* Tl₂Li₂STe₃ (C2): hybrid DFT (HSE06) mean distance from Te to its 4 nearest neighbours 2.817 Å
* Zn₅MgTe₂Se₄ (Cm): DFT (r2SCAN) mean distance from Te to its 4 nearest neighbours 2.660 Å
* CdCu₂SiS₂Te₂ (C2): hybrid DFT (HSE06) mean distance from Te to its 4 nearest neighbours 2.642 Å
* Cd₃TeS₂ (C2): DFT-PBEsol mean distance from Te to its 4 nearest neighbours 2.853 Å, mean distance from S to its 4 nearest neighbours 2.568 Å
* Cd₂Li₂Cs₂Te₃Se (C2): hybrid DFT (HSE06) mean distance from Te to its 4 nearest neighbours 2.862 Å, mean distance from Se to its 4 nearest neighbours 2.674 Å
* ZnBeTe₂ (Cm): DFT (r2SCAN) mean distance from Te to its 4 nearest neighbours 2.551 Å
* Ag₃SbS₂TeSe (P1): DFT (r2SCAN) mean distance from Te to its 4 nearest neighbours 2.792 Å
* ordered Mg₀.₅Cd₀.₅Te (Pm): DFT (r2SCAN) mean distance from Te to its 4 nearest neighbours 2.844 Å